Computed values

- (110)-oriented wolframite-type scandium tantalate surface, 11.0 Å film: DFT (LDA) (remark: doubtful: it includes the strain energy of another functional's geometry) surface energy 1.7 J/m²
- (100)-oriented LaSnSe surface (P4/nmm, tetragonal), 4.2 Å film: DFT-HSE06 (remark: doubtful: it includes the strain energy of another functional's geometry) surface energy 0.5 J/m²
- (100)-oriented In$_{5}$PAs$_{4}$ surface (Imm2, orthorhombic), 8.5 Å film: DFT-HSE06 surface energy 0.5 J/m²
- (100)-oriented indium bismuthide surface (I4/m, tetragonal), 12.0 Å film: DFT (LDA) surface energy 0.4 J/m²
- LiTaIrAl (F-43m), (110) surface, 10.8 Å film: vdW-DF-C09 (remark: doubtful: it includes the strain energy of another functional's geometry) surface energy 2.7 J/m²
- (11-20)-oriented LaZnSi surface (P6$_{3}$/mmc, hexagonal), 4.2 Å film: r2SCAN+rVV10 surface energy 1.4 J/m²
- TaNiSi (P-62m), (10-10) surface, 5.3 Å film: DFT-r2SCAN surface energy 3.0 J/m²
- (010)-oriented Hf$_{2}$ZrRhAu$_{2}$Al$_{3}$ surface (Amm2, orthorhombic), 5.8 Å film: DFT-r2SCAN surface energy 2.1 J/m²
- LaCo2As2 (I4/mmm), (101) surface, 11.2 Å film: PET-OMat-S (machine-learned potential) surface energy 0.9 J/m²
- (010)-oriented Ga$_{5}$Ge surface (Cmmm, orthorhombic), 6.0 Å film: HISS (remark: doubtful: it includes the strain energy of another functional's geometry) surface energy 0.6 J/m²
- (101)-oriented Zr$_{4}$IrPt surface (P4/mcc, tetragonal), 4.2 Å film: DFT-PBEsol surface energy 1.9 J/m²
- (100)-oriented Sc$_{4}$RuCo surface (I422, tetragonal), 15.6 Å film: N12 (remark: doubtful: it includes the strain energy of another functional's geometry) surface energy 1.5 J/m²